Simulation summary

According to HSE06 ΔSCF on r2SCAN geometries, the N_Ge-O_i complex in diamond-cubic Ge in Fd-3m (at the measured lattice, charge +1, atom: O with 2 Ge at 1.76 to 1.82 Å, part of the defect) (remark: such values missed their lab check; one k-point can split like atoms by about 0.3 eV) has an O 1s binding energy minus that of interstitial oxygen in charge state 0 of 0.47 eV.